Simulation summary

| compound | symmetry | case | theory | result |
|---|---|---|---|---|
| BiSbTe2Se | R3m | sheet, 2 layers | PBE+D3(BJ) | cleaving energy 0.49 J/m² |
| half-Heusler TiPtGe | F-43m, #216 | neutral antisite titanium on the platinum sublattice, supercell of 48 atoms | r²SCAN | total magnetic moment per cell 4 μB; largest single-site spin moment (m_max) 1.102 μB |